| Formula | Symmetry | System | Functional | Remark | Result |
|---|---|---|---|---|---|
| rocksalt ScN | Fm-3m, No. 225 | (110) slab, thickness t = 9.5 Å | LDA | - | ionization energy 3.67 eV |
| hexagonal TaMoSe4 | P-6m2, No. 187 | - | rev-vdW-DF2 | - | lattice constant a 3.377 Å; lattice constant c 12.93 Å |
| trigonal Ta6CN2 | P-31m, No. 162 | neutral Ta vacancy, 27-atom host supercell, chemical potentials taken from the elemental phases | PBEsol | doubtful: it includes the strain energy of another functional's geometry | formation energy 4.00 eV |
| NaCl-type CdS | - | (110) slab, thickness t = 5.7 Å | PET-MAD-S 1.6 (machine-learned potential) | - | surface energy 0.90 J/m2 |
| rhombohedral Na2Ba6BiSbO12 | R-3, No. 148 | - | PBEsol | - | calculated band gap 2.31 eV |
| MoP | P-6m2 | - | PBEsol | - | density of states within about 0.2 eV of the Fermi level 0.407 states/eV per atom; mean Fermi velocity 6.012 10⁵ m/s |
| rhombohedral SnSi3 | R3m, No. 160 | (0001) biaxial strain ε = +3% (a {111} plane of the underlying cubic structure) | PBEsol | - | lattice constant a 4.156 Å; lattice constant c 19.59 Å |
| L12 Pd3Sn | Pm-3m, No. 221 | (111) slab, thickness t = 13.8 Å | LDA | - | work function 5.17 eV |